Calculated properties

At the r²SCAN level, Y$_3$LaGe$_3$ [R3c] shows a modulus of rigidity (G) of 40 GPa and an elastic modulus of 99 GPa. According to LDA, Ti$_5$ZrHf$_3$ [P$\bar{6}$2m] has a modulus of rigidity (G) of 59 GPa and an elastic modulus of 152 GPa. According to r²SCAN, CsSc2ThTe2 [P4mm] has a modulus of rigidity (G) of 21 GPa and an elastic modulus of 53 GPa. According to r2SCAN+rVV10, AlGaP$_{12}$N$_{22}$ [Pm] has a modulus of rigidity (G) of 134 GPa and an elastic modulus of 322 GPa. According to r²SCAN, Hf$_{15}$ScLi$_{32}$N$_{31}$ [Cm] has a modulus of rigidity (G) of 122 GPa and an elastic modulus of 283 GPa. According to r²SCAN, Rh$_2$ScSi$_2$ [I4/mmm] has a modulus of rigidity (G) of 88 GPa and an elastic modulus of 227 GPa. According to r2SCAN+rVV10, In$_2$BaSe$_2$ [R$\bar{3}$m] has a modulus of rigidity (G) of 19 GPa and an elastic modulus of 49 GPa. At the r2SCAN+U+rVV10 level, NiN$_2$O$_6$ [P2$_1$/c] shows a modulus of rigidity (G) of 31 GPa and an elastic modulus of 75 GPa. At the r²SCAN level, Zn$_3$Ru [P6$_3$/mmc] shows a modulus of rigidity (G) of 55 GPa and an elastic modulus of 147 GPa. According to r²SCAN, InSr$_5$ [Cmcm] has a modulus of rigidity (G) of 10 GPa and an elastic modulus of 24 GPa. According to r²SCAN, Ca9In2O12 [P-1] has a modulus of rigidity (G) of 71 GPa and an elastic modulus of 176 GPa. According to r2SCAN+rVV10, Hf$_3$Lu$_8$Se$_{18}$ [C2] has a modulus of rigidity (G) of 24 GPa and an elastic modulus of 59 GPa. According to r²SCAN, La3MgRu9Rh6InAs48 [R-3] has a modulus of rigidity (G) of 84 GPa and an elastic modulus of 207 GPa. At the r2SCAN+rVV10 level, La3AgSb2Te2 [I212121] shows a modulus of rigidity (G) of 28 GPa and an elastic modulus of 72 GPa. According to r²SCAN, ZnCuHf$_2$Ge$_2$ [Pmc2$_1$] has a modulus of rigidity (G) of 73 GPa and an elastic modulus of 187 GPa. According to r2SCAN+rVV10, In$_4$CsAs$_3$S$_2$ [P$\bar{4}$m2] has a modulus of rigidity (G) of 22 GPa and an elastic modulus of 57 GPa.